Q: What does r2SCAN+rVV10 give for the band of the O-H stretch of OH bonded to Hf (one mode per cell) at the reacting site after the step Hf-O-H* + ZnEt2 → Hf-O-ZnEt* + C2H6 (earlier: HfCl4 binds at O-H and loses Cl as HCl, then H2O replaces the grafted group's Cl with OH, releasing HCl (three times)) on α-cristobalite SiO2(101) with 4.9 single silanols per nm² (1.6 nm² cell) (remark: the product may have lower forms)?
A: The mean length of the bonds involved in the stretch is 0.958 angstrom and the Cartesian interatomic force constant along the bond is 51.3 eV/Å².